compound  space group  system  functional  remark  result
TaHf₃N  Pm-3m  -  LDA  -  density of states within about 0.2 eV of the Fermi level 0.541 states/eV per atom
Nb₂ScSi  P4/mmm  constrained to the ScNb₂Al lattice  LAK  -  density of states within about 0.2 eV of the Fermi level 0.764 states/eV per atom
Ni₂YP₂  P-3m1  -  HSE06  -  density of states within about 0.2 eV of the Fermi level 0.486 states/eV per atom
Hf2Cr3Pt  R-3m  -  WC  -  density of states within about 0.2 eV of the Fermi level 1.201 states/eV per atom
CuAu₂Mo  P4/mmm  -  mBEEF  -  density of states within about 0.2 eV of the Fermi level 0.610 states/eV per atom
RhAu₃  Pm-3m  -  SCAN  doubtful  density of states within about 0.2 eV of the Fermi level 0.896 states/eV per atom
Al₃Cd₅  P4/mmm  -  MS-B86bl  -  density of states within about 0.2 eV of the Fermi level 0.330 states/eV per atom
Heusler SnPd₂Hf  Fm-3m  -  r2SCAN-L  -  density of states within about 0.2 eV of the Fermi level 0.397 states/eV per atom; mean Fermi velocity 5.285 10⁵ m/s
CuAuSrGe₂  I-4m2  (001)-plane biaxial strain: +2.25%, cell clamped out of plane  HSE06  -  density of states within about 0.2 eV of the Fermi level 0.283 states/eV per atom; energy relative to the unstrained cell 9.775 meV/atom; mean in-plane stress, positive in tension 3.281 GPa
AlHg₃La  I4mm  constrained to the LaZn₃Al lattice  r2SCAN+SOC  -  density of states within about 0.2 eV of the Fermi level 0.357 states/eV per atom
Ni₅Sb  Cmmm  -  r2SCAN-L  -  density of states within about 0.2 eV of the Fermi level 1.263 states/eV per atom
VSi2  Fddd  -0.5% biaxial strain in the (100) plane  PBEsol  -  density of states within about 0.2 eV of the Fermi level 0.496 states/eV per atom; energy relative to the unstrained cell 0.879 meV/atom; mean in-plane stress, positive in tension -2.293 GPa